{"compound": "van der Waals stack of two oppositely oriented HfSe₂ monolayers in the AbC AcB arrangement", "system": "at +2% biaxial strain, sites lettered from the bottom, anions in capitals", "method": "r²SCAN+rVV10", "remark": "not checked against measurements", "calculated E_gap [eV]": 1.12}
{"compound": "ZrO₂ (polar orthorhombic Pca2₁) doped with Al on 18.8% of the cation sublattice and charge-balanced by vacancies on 4.69% of O sites", "system": "stress-free, one quasi-random Zr26Al6O61 cell", "method": "HSE06", "remark": "not checked against measurements; the polar phase is strongly distorted", "calculated E_gap (counting any defect levels) [eV]": 5.22}
{"compound": "rutile TiO₂ supercell (8 formula units) containing 1 interstitial H plus 1 Lu substituting for Ti", "system": "lowest arrangement found, stress-free, space group P1", "method": "HSE06 on r²SCAN+rVV10 geometries", "remark": "not checked against measurements; 4f levels left out", "calculated E_gap [eV]": 3.74}
{"compound": "layered hexagonal (held flat) AlN with In on 8.33% of the cation sites", "system": "clamped to the wurtzite phase's (0001) plane at -1% biaxial strain, one quasi-random Al44In4N48 cell", "method": "HSE06 on r²SCAN+rVV10 geometries", "remark": "this method missed its lab check", "calculated E_gap (counting any defect levels) [eV]": 4.29}
{"compound": "Hf₀.₅Zr₀.₅O₂ in the monoclinic P21/c phase with cation-site fractions of 3.12% Gd and 3.12% Sc and a compensating O-site vacancy fraction of 1.56%", "system": "stress-free, one quasi-random Hf15Zr15GdScO63 cell", "method": "HSE06", "remark": "not checked against measurements; 4f levels left out", "calculated E_gap (counting any defect levels) [eV]": 5.20}
{"compound": "antipolar Pbca phase of HfO₂ with Mg substituted on 9.38% of the cation sites and 4.69% of the O sites vacant for charge compensation", "system": "stress-free, one quasi-random Hf29Mg3O61 cell", "method": "HSE06 on r²SCAN+rVV10 geometries", "remark": "not checked against measurements", "calculated E_gap (counting any defect levels) [eV]": 5.79}
{"compound": "Hf₀.₅Zr₀.₅O₂ (polar orthorhombic Pca2₁) doped with Ca on 6.25% of the cation sublattice and charge-balanced by vacancies on 3.12% of O sites", "system": "(111) film at 0% biaxial strain, one quasi-random Hf15Zr15Ca2O62 cell", "method": "HSE06 on r²SCAN+rVV10 geometries", "remark": "not checked against measurements", "calculated E_gap (counting any defect levels) [eV]": 5.10}
{"compound": "zinc blende AlN with Zn on 6.25% of the cation sites and Mo on 2.08% of the cation sites", "system": "stress-free, one quasi-random Al44Zn3MoN48 cell", "method": "r²SCAN+rVV10", "remark": "the same calculation in HSE06 missed its lab check", "calculated E_gap (counting any defect levels) [eV]": 1.57}
{"compound": "monoclinic (P21/c) HfO2 with La on 6.25% of the cation sites and Ta on 6.25% of the cation sites", "system": "clamped to the polar phase's (001) plane at +2% biaxial strain, in its own lowest orientation, one quasi-random Hf28La2Ta2O64 cell", "method": "HSE06 on r²SCAN+rVV10 geometries", "remark": "not checked against measurements", "calculated E_gap (counting any defect levels) [eV]": 5.20}
{"compound": "polar orthorhombic (Pca21) ZrO₂ with Sc on 6.25% of the cation sites and Mo on 3.12% of the cation sites", "system": "stress-free, one quasi-random Zr29Sc2MoO64 cell", "method": "LDA", "remark": "not checked against measurements", "calculated E_gap (counting any defect levels) [eV]": 1.93}
{"compound": "antipolar Pbca phase of Hf₀.₅Zr₀.₅O₂ with B substituted on 6.25% of the cation sites and 1.56% of the O sites vacant for charge compensation", "system": "stress-free, one quasi-random Hf15Zr15B2O63 cell", "method": "HSE06 on r²SCAN+rVV10 geometries", "remark": "not checked against measurements", "calculated E_gap (counting any defect levels) [eV]": 5.27}
{"compound": "Hf₀.₅Zr₀.₅O₂ (polar orthorhombic Pca2₁) doped with La on 6.25% of the cation sublattice and charge-balanced by vacancies on 1.56% of O sites", "system": "(111) film at +2% biaxial strain, one quasi-random Hf15Zr15La2O63 cell, uniform polarization reversal through the tetragonal structure", "method": "HSE06 on r²SCAN+rVV10 geometries", "remark": "the tetragonal structure is distorted", "calculated E_gap (at the transition state) [eV]": 4.88}
{"compound": "Hf₀.₅Zr₀.₅O₂ (polar orthorhombic Pca2₁) doped with Ni on 6.25% of the cation sublattice and charge-balanced by vacancies on 3.12% of O sites", "system": "stress-free, one quasi-random Hf15Zr15Ni2O62 cell", "method": "HSE06", "remark": "not checked against measurements", "calculated E_gap (counting any defect levels) [eV]": 4.60}
{"compound": "wurtzite-type Al₀.₇₅Sc₀.₂₅N with magnesium substituted on 4.17% and hafnium on 4.17% of the cation sites", "system": "stress-free, one quasi-random Al32Sc12Hf2Mg2N48 cell", "method": "HSE06", "remark": "this method missed its lab check", "calculated E_gap (counting any defect levels) [eV]": 4.38}
{"compound": "Pca2₁ HfO₂ with Ce on 12.5% of the cation sites, clustered on neighbouring sites", "system": "stress-free, Hf28Ce4O64 cell, lowest unconstrained path found for polarization reversal in 32 formula units", "method": "HSE06 on r²SCAN+rVV10 geometries", "calculated E_gap (at the transition state) [eV]": 3.99}
{"compound": "antipolar Pbca phase of ZrO₂ with Gd substituted on 6.25% of the cation sites and 1.56% of the O sites vacant for charge compensation", "system": "clamped to the polar phase's (001) plane at -2% biaxial strain, in its own lowest orientation, one quasi-random Zr30Gd2O63 cell", "method": "HSE06 on r²SCAN+rVV10 geometries", "remark": "not checked against measurements; 4f levels left out", "calculated E_gap (counting any defect levels) [eV]": 4.95}